Computed values

| compound | space group | system | theory | remark | result |
|---|---|---|---|---|---|
| a-Ni$_{30}$Al$_{45}$O$_{25}$ | - | rapidly cooled from the liquid state | DFT (PBEsol) | its elements have begun to separate, so it may depend on the cell's size; a learned potential made the glass | closest O···O contact 2.40 Å; shortest O–Ni distance 1.98 Å; shortest O–Al distance 1.71 Å; closest Ni···Ni contact 2.18 Å; shortest Ni–Al distance 2.23 Å; closest Al···Al contact 2.53 Å |
| RhSi | Pnma | randomly placed interstitial O atoms, 12.0 per 100 lattice sites | DFT (PBEsol) | a cell changed shape, which a film might not allow | d$_{min}$(O–O) 2.34 Å; shortest O–Rh distance 2.02 Å; shortest O–Si distance 1.66 Å; d$_{min}$(Rh–Rh) 2.61 Å; shortest Rh–Si distance 2.23 Å; d$_{min}$(Si–Si) 2.57 Å |